{"compound": "Cu2MgSnS4", "space_group": "I-42m", "method": "AMSET (r²SCAN's bands fitted to HSE06's, with spin-orbit coupling)", "AMSET-calculated hole mobility μ_h at 300 K [cm2/V·s]": 43.9, "p-type PF_max (AMSET, 300 K) [μW/(cm K²)]": 36.4, "Seebeck coefficient calculated with AMSET at 300 K and a hole concentration of 10¹⁹ cm⁻³ [μV/K]": 403, "p-type conductivity at p = 10¹⁹ cm⁻³ and 300 K (AMSET) [S/cm]": 52, "ZT_max (p-type, T = 300 K, κ_ph assumed)": 0.63, "AMSET hole mobility along the second-best axis at 300 K [cm2/V·s]": 47}